Simulation summary

crystal  space group  theory  energy of formation [eV/atom]  measured
tetragonal FeRh2Sn  I4/mmm, #139  AM05  -0.28  -
tetragonal dicobalt boride  I4/mcm, #140  PBE+D3  -0.28  -
CsBi4Te6  C2/m  LAK  -0.36  -
GdN  Fm-3m  BLYP  -1.57  formation enthalpy = -331 kJ/mol, or -1.72 eV/atom (rock salt)
trigonal In2S6Zn3  P3m1, #156  r2SCAN+rVV10  -0.81  -
NaSi3BO8  P-1  revTPSS  -2.67  -
hexagonal Lu5Si3  P63/mcm, #193  r2SCAN0  -0.78  -
orthorhombic bismuth thiophosphate  Ibca, #73  optB88-vdW  -0.34  -